Simulation summary

bare Si(100) slab with p(2×2) dimer buckling, surface Si atom (bonded to 3 Si, and to Si of the adsorbate; 0.4 Å below the adsorbate-free surface's top heavy atom) beside intact adsorbed SiH2(NEt2)2, adsorbed at an areal density of 0.42/nm²
functional: HSE06 ΔSCF on r²SCAN+rVV10 geometries
remark: its lab check passed, but had no case like this; partly dissociated, with a bond stretched by over 18%; at best metastable, as a reacted form is lower
Si 2p3/2 BE (vs. E_vac of the adsorbate-free surface, one-point calibration to experiment): 104.30 eV
silicon 2p3/2 core-electron binding energy shift (ΔCEBE) from the same level in the substrate: 0.01 eV